AgMnSnSe4 (Imma); DFT (PBEsol); density of states within about 0.4 eV of the Fermi level: 0.388 states/eV per atom; spin polarisation near the Fermi level: -12.43 %; largest spin moment on one atom: 2.815 μB
Ge1 Hf1 Ru1 (Cc), bismuth dopant on a germanium site (next to 3 Hf and 6 Ru), 1-in-12 replacement; DFT (PBEsol); density of states within about 0.4 eV of the Fermi level: 0.369 states/eV per atom
Nb1 Se2 (P63/mmc), palladium dopant on a niobium site (site 2 of 2), 1-in-16 replacement; HISS (remark: doubtful: the cells may differ in a second way, such as a distortion that only some of them made, so their differences needn't come from the stated change); density of states within about 0.4 eV of the Fermi level: 0.356 states/eV per atom
Te2 V1 Zr6 (P-62m), bromine dopant on a tellurium site, doped with 16.7% bromine; r2SCAN meta-GGA; density of states within about 0.4 eV of the Fermi level: 0.852 states/eV per atom
Zr3FeSi3 (C2/m), Ge substituting for Si (next to 3 Fe), 1 in 18; BEEF-vdW; density of states within about 0.4 eV of the Fermi level: 0.546 states/eV per atom
Au3 Mg8 Sn2 (Cmmm); N12-SX; density of states within about 0.4 eV of the Fermi level: 0.244 states/eV per atom
Ni5 Si2 (P2/m), silver dopant on a nickel site (11-fold site), 1-in-20 replacement; DFT (PBEsol); density of states within about 0.4 eV of the Fermi level: 0.563 states/eV per atom
Ba3 Fe2 Nb1 O9 (P-3m1), rhodium dopant on an iron site, 1-in-4 replacement; DFT (PBEsol); density of states within about 0.4 eV of the Fermi level: 0.246 states/eV per atom; spin polarisation near the Fermi level: -33.80 %; net spin moment of the cell: 13 μB; largest spin moment on one atom: 3.604 μB
Sr3Ca2Sb3 (P63/mcm), Sc substituting for Ca, 1 in 8; HSE06 hybrid DFT; density of states within about 0.4 eV of the Fermi level: 0.316 states/eV per atom
B2 Cr1 (P63/mmc), neutral boron vacancy (site 1 of 3), 48 atoms per supercell; HSE12; density of states within about 0.4 eV of the Fermi level: 0.238 states/eV per atom
Ru1 Ta2 W2 (I4/mmm); HSE06 hybrid DFT; density of states within about 0.4 eV of the Fermi level: 0.506 states/eV per atom
Cr1 Hf1 N1 (P4/nmm), manganese dopant on a chromium site, 1-in-8 replacement; r2SCAN meta-GGA (remark: doubtful: the cells may be in different spin or electronic states, so their differences needn't come from the stated change); density of states within about 0.4 eV of the Fermi level: 0.393 states/eV per atom; net spin moment of the cell: 1.054 μB